[PBEsol+DMFT] Zr4Fe2Pt2SbAs3 (C2), -4.5% biaxial strain in the (100) plane: largest local d moment surviving at long times in the paramagnet = 0.000 μ_B, largest instantaneous d-shell magnetic moment = 1.661 μ_B
[PBEsol+DMFT] V3CrAl2C2 (P3m1): largest local d moment surviving at long times in the paramagnet = 0.262 μ_B, largest instantaneous d-shell magnetic moment = 1.929 μ_B, mass enhancement m*/m = 1.232